1. the reaction cyclo[C(CH2CH3)(SiCl)CHCHCHCH]* → cyclo[C(CH2CH3)(Si)CHCHCHCH]* + Cl* on Ni/Si-terminated NiSi(010) (axes b < a < c): rev-vdW-DF2 (remark: this method missed its lab check) energy barrier for the surface reaction from the adsorbed initial state 0.29 eV
2. SiFI₂* → SiI₂* + F* on the Si/Ti-terminated C54-TiSi₂(131) surface (lattice parameters a < b < c): RPBE//rev-vdW-DF2 (remark: not checked against measurements) reaction energy relative to isolated adsorbed species, without coadsorbate interactions -0.26 eV